Computed values

| formula | system | theory | remark | segregation energy from a substitutional site in bulk MoSi2 (negative if bound) (most stable site) [eV] |
|---|---|---|---|---|
| Cl replacing Mo at the (211) twin in C11b-structured MoSi₂ | solute concentration at the boundary of 1 atom/0.85 nm² | DFT (PBEsol) | not checked against measurements; the solute relaxes over 1 Å off that site | -2.11 |